We ran optB88-vdW//r2SCAN+rVV10 on the reaction [C3H6Cl2Si]H* + RuO4 → [C3H6Cl2Si]ORuO2(OH)* at a full inhibitor layer of trichloro(propyl)silane (bound by Si(nPr)Cl3 + H* → SiC3H7Cl2* + HCl; 2.6 per nm²), less one molecule per cell, on a-Si3N4 slab terminated by NH2 (4.3 nm⁻²) and NH (4.3 nm⁻²) (1.16 nm² cell) (remark: not checked against measurements; from a constrained structure, not a true saddle; its edge-sharing tetrahedra may be unusually reactive; one patch of a glass that a learned potential made; the slab has a lower form) and found that its apparent activation energy relative to the separated reactants is 0.34 eV and its energy barrier with respect to the adsorbed state is 0.96 eV. When the reaction O-H* + Ru(EtCp)2 → O-Ru(EtCp)* + EtCpH (Ru(EtCp)2 = bis(ethylcyclopentadienyl)ruthenium) at a full inhibitor layer of butylphosphonic acid (bound by BuPO3H2 + OH* → PC4H10O3* + H2O; 5.4 per nm²), less one molecule per cell, on amorphous Al2O3 with 7.2 OH/nm² (1.11 nm² cell) is calculated with r2SCAN+rVV10 (remark: not checked against measurements; a structure isn't fully relaxed; from a constrained structure, not a true saddle; one patch of a glass that a learned potential made; the reference layer relaxed to a lower form; the slab has a lower form), the apparent activation energy relative to the separated reactants is 5.26 eV, the energy barrier with respect to the adsorbed state is 6.11 eV and the change in transition-state energy on inhibition, inhibited minus uninhibited, most favourable site on each surface is 4.39 eV. We ran optB88-vdW//r2SCAN+rVV10 on the reaction Mo(NtBu)2(NMe2)2 → Mo(NtBu)(NMe2)2* + NtBu* (Mo(NtBu)2(NMe2)2 = bis(tert-butylimido)bis(dimethylamido)molybdenum) at a full inhibitor layer of butanal (bound by butanal → C4H7O* + ½ H2; 5.9 per nm²) on clean Mo(110) (1.54 nm² cell) (remark: not checked against measurements; a structure isn't fully relaxed; a surface atom is drawn up, over an unknown barrier; from a constrained structure, not a true saddle; its electronic state is in doubt; the inhibitors move aside, over an unknown barrier) and found that its apparent activation energy relative to the separated reactants is 5.03 eV, its energy barrier with respect to the adsorbed state is 5.97 eV and its change in transition-state energy on inhibition, inhibited minus uninhibited, most favourable site on each surface is 9.26 eV. We ran optB88-vdW//r2SCAN+rVV10 on the reaction O-[C3H9Si]* + HfCp2Me2 → O-Hf(C5H5)2Me* + [C3H9Si]Me (HfCp2Me2 = bis(cyclopentadienyl)dimethylhafnium) at a full inhibitor layer of (dimethylamino)trimethylsilane (bound by SiMe3(NMe2) + H* → SiC3H9* + C2H7N; 2.5 per nm²) on amorphous HfO2 with 6.7 OH/nm² (1.19 nm² cell) (remark: not checked against measurements; from a constrained structure, not a true saddle; one patch of a glass that a learned potential made) and found that its apparent activation energy relative to the separated reactants is 2.74 eV and its energy barrier with respect to the adsorbed state is 3.75 eV. When the reaction O-[C6H15Si]* + HfCp(NMe2)3 → O-Hf(C5H5)(NMe2)2* + [C6H15Si]NMe2 (HfCp(NMe2)3 = (cyclopentadienyl)tris(dimethylamido)hafnium) at a full inhibitor layer of butyl(dimethylamino)dimethylsilane (bound by SiMe2(nBu)(NMe2) + H* → SiC6H15* + C2H7N; 2.1 per nm²) on amorphous SiO2 with 4.1 OH/nm² (1.45 nm² cell) is calculated with optB88-vdW//r2SCAN+rVV10 (remark: not checked against measurements; a higher saddle may lie on the way; from a constrained structure, not a true saddle; one patch of a glass that a learned potential made; the slab has a lower form), the apparent activation energy relative to the separated reactants is 2.10 eV and the energy barrier with respect to the adsorbed state is 3.20 eV. We ran r2SCAN on r2SCAN+rVV10 geometries on the reaction Si-O + H2O → Si-OH + H-O of one molecule with one Si-O bond in OSG (SiCOH) with two methyl groups per three Si atoms (modeled as Si27C18O45H54) (at one 1.61 Å bond picked for a low transition state, with the attacked Si bonded to 4 O, and the leaving O to 2 Si at an angle of 133° to the bond) (remark: barely checked against measurements; the glass is a bond-switching model; probably about 0.2 eV too low, to judge by coupled cluster on molecules) and found that its energy of the activated complex relative to the free gas and the bare glass is 1.09 eV and its E_act with respect to the molecule's most favorable state next to the bond is 1.14 eV. When the reaction MoOCl4 → MoOCl3* + Cl* on bare Ir(111) (1.02 nm² cell) is calculated with r2SCAN+rVV10 (remark: this method missed its lab check on barriers; other bonds change too), the apparent activation energy relative to the separated reactants is -3.28 eV. When the reaction Ru(chd)(CO)3 → Ru(chd)(CO)2* + CO* (Ru(chd)(CO)3 = tricarbonyl(1,3-cyclohexadiene)ruthenium) at a full inhibitor layer of acetylacetone (enol) (bound by Hacac → C5H7O2* + ½ H2; 2.5 per nm²) on clean Ru(0001) (1.57 nm² cell) is calculated with rev-vdW-DF2//r2SCAN+rVV10 (remark: not checked against measurements; the inhibitors move aside, over an unknown barrier; the top may be a constrained point on the way into the layer), the apparent activation energy relative to the separated reactants is 0.72 eV and the change in transition-state energy on inhibition, inhibited minus uninhibited, most favourable site on each surface is 4.16 eV. We ran r2SCAN+rVV10 on the reaction [C4H9S]* + ZrCl4 → Cl* + [C4H9S]ZrCl3* at a full inhibitor layer of butanethiol (bound by BuSH → C4H9S* + ½ H2; 5.6 per nm²), less one molecule per cell, on pristine (100) surface of TiN (1.78 nm² cell) (remark: not checked against measurements; from a constrained structure, not a true saddle; the reference layer relaxed to a lower form) and found that its apparent activation energy relative to the separated reactants is 0.66 eV. We ran HSE06-D3(BJ)//r2SCAN+rVV10 on the reaction Mo(PhEt)2 → Mo(PhEt)* + PhEt (Mo(PhEt)2 = bis(ethylbenzene)molybdenum) on AlN(0001), with NH2 on three in four of the top Al atoms and NH3 on the rest (1.00 nm² cell) (remark: r2SCAN+rVV10 missed its lab check on barriers; a lower path may exist; a structure isn't fully relaxed; from a constrained structure, not a true saddle; the polar slab has an unscreened field) and found that its apparent activation energy relative to the separated reactants is 0.52 eV. We ran HSE06-D3(BJ)//r2SCAN+rVV10 on the ligand transfer O* + MoF6 → O-MoF5* + F*, which hands F to a top Ga atom (originally bonded to 3 O) on Ga2O3(010) (β phase, bare surface) (1.37 nm² cell) (remark: not checked against measurements; the surface is metastable, as it has a lower form) and found that its E_TS relative to the separated reactants is -2.20 eV and its barrier height for the reverse reaction is 0.27 eV. We ran optB88-vdW//r2SCAN+rVV10 on the reaction O-H* + Ru(tmm)(CO)3 → O-Ru(CO)3(tmm·H)* (Ru(tmm)(CO)3 = tricarbonyl(trimethylenemethane)ruthenium) at a full inhibitor layer of acetic acid (bound by AcOH + OH* → C2H3O2* + H2O; 3.8 per nm²), less one molecule per cell, on disordered RuO2 layer on Ru(0001), with 3.8 OH per nm² (a model of ruthenium's native oxide) (1.57 nm² cell) (remark: not checked against measurements; its electronic state is in doubt; one patch of a glass that a learned potential made; other bonds change too; the reference layer relaxed to a lower form) and found that its apparent activation energy relative to the separated reactants is 0.31 eV, its energy barrier with respect to the adsorbed state is 1.25 eV, its change in transition-state energy on inhibition, inhibited minus uninhibited, most favourable site on each surface is 0.50 eV and its energy of the adsorbed products relative to the separated reactants is -0.32 eV. When the reaction O-[C3H9Si]* + MoCl5 → O-MoCl4* + [C3H9Si]Cl at a full inhibitor layer of (dimethylamino)trimethylsilane (bound by SiMe3(NMe2) + H* → SiC3H9* + C2H7N; 3.9 per nm²) on amorphous Ta2O5 with 4.7 OH/nm² (1.27 nm² cell) is calculated with r2SCAN+rVV10 (remark: not checked against measurements; a higher saddle may lie on the way; an unconfirmed saddle; one patch of a glass that a learned potential made; other bonds change too; the slab has a lower form), the apparent activation energy relative to the separated reactants is 2.27 eV and the energy barrier with respect to the adsorbed state is 2.79 eV. When the reaction MoO2Cl2 → MoO2Cl* + Cl* at a full inhibitor layer of acetylacetone (enol) (bound by Hacac → C5H7O2* + ½ H2; 2.7 per nm²) on clean W(110) (1.48 nm² cell) is calculated with optB88-vdW//r2SCAN+rVV10 (remark: not checked against measurements; the top may be a constrained point on the way into the layer), the apparent activation energy relative to the separated reactants is 0.18 eV. When the reaction Ru(tmm)(CO)3 → Ru(tmm)(CO)2* + CO* (Ru(tmm)(CO)3 = tricarbonyl(trimethylenemethane)ruthenium) at a full inhibitor layer of acetic acid (bound by AcOH → C2H3O2* + H*; 3.2 per nm²), less one molecule per cell, on clean C54-TiSi2(001) surface (1.57 nm² cell) is calculated with optB88-vdW//r2SCAN+rVV10 (remark: not checked against measurements; a spectator ligand has slipped on or left its metal; from a constrained structure, not a true saddle; the slab has a lower form), the apparent activation energy relative to the separated reactants is -0.07 eV and the change in transition-state energy on inhibition, inhibited minus uninhibited, most favourable site on each surface is 2.12 eV. When the reaction [C8H17S]* + Hf(NMe2)4 → NMe2* + [C8H17S]Hf(NMe2)3 (Hf(NMe2)4 = tetrakis(dimethylamido)hafnium) at a full inhibitor layer of 1-octanethiol (bound by OctSH → C8H17S* + ½ H2; 6.1 per nm²), less one molecule per cell, on bare Cu(111) (1.48 nm² cell) is calculated with optB88-vdW//r2SCAN+rVV10 (remark: not checked against measurements; from a constrained structure, not a true saddle), the apparent activation energy relative to the separated reactants is 5.16 eV and the energy barrier with respect to the adsorbed state is 5.99 eV.